Calculated properties

According to r2SCAN, S<sub>i</sub> in AlMo<sub>2</sub>Nb<sub>2</sub>C<sub>3</sub> [P6<sub>3</sub>/mmc, #194] (remark: for that concentration alone, with the framework broken) has an E<sub>bind</sub> (single S interstitial) of 0.28 eV. According to RPBE, a (0001)-oriented surface of Zn<sub>4</sub>AuZr [P6/mmm, #191] has a RPBE adsorption energy of O of 0.39 eV, a RPBE-calculated adsorption energy E<sub>ads</sub> for CO of -0.76 eV and a RPBE adsorption energy difference ΔE_O − ΔE_CO of 1.15 eV. At the r2SCAN level, ZnCoZr [Cmcm, #63] shows a mass density of 7.87 g/cm^3, a formation energy with respect to competing phases of 20 meV per atom, an atomization energy per atom of 4.24 eV atom⁻¹ and a Fermi-level density of states of 0.53 per eV per atom. At the r2SCAN+rVV10 level, the (102) surface of Cd3BeS4 [I-42m] shows an ionization energy of 6.41 eV. At the r2SCAN level, CrHfSi [Pnma, #62] shows a mass density of 9.05 g/cm^3, a formation energy with respect to competing phases of -28 meV per atom, an atomization energy per atom of 5.46 eV atom⁻¹ and a Fermi-level density of states of 0.53 per eV per atom. According to RPA on RPBE's orbitals, for r2SCAN+rVV10's lowest face, Zr<sub>2</sub>Hf<sub>2</sub>O [P-3m1, #164] has a surface energy in the random phase approximation of 1.01 J/m2. At the HSEsol level, Sc<sub>4</sub>Sr<sub>3</sub>O<sub>9</sub> [R3, #146] shows a magnetization M of 0.00 μB/atom. According to r2SCAN, F<sub>i</sub> in Ti<sub>3</sub>Se [Cmcm, #63] has an E<sub>bind</sub> (single F interstitial) of 3.06 eV, a relaxation volume of one F interstitial of 4.2 Å3 and a M<sub>tot</sub>(host cell + one F atom) − M<sub>tot</sub>(host cell) of 0.00 μB. At the r2SCAN level, Rh<sub>4</sub>Ce<sub>3</sub>Si<sub>4</sub> [Immm, #71] shows a formation energy from the elements of -1.07 eV atom⁻¹. According to r2SCAN+rVV10, MoTi<sub>2</sub>Pb<sub>27</sub>O<sub>33</sub> [P1, #1] (remark: the magnetic order is undecided) has a magnetization M of 0.02 μB/atom. According to r2SCAN, Dy<sub>11</sub>S<sub>16</sub> [P2<sub>1</sub>2<sub>1</sub>2, #18] has a G of 34 GPa and a Young's modulus (Y) of 87 GPa. According to r2SCAN+rVV10, a (2 0 -1)-oriented surface of Rh<sub>3</sub>Te<sub>4</sub> [C2/m, #12] has a surface energy γ of 0.52 J/m2.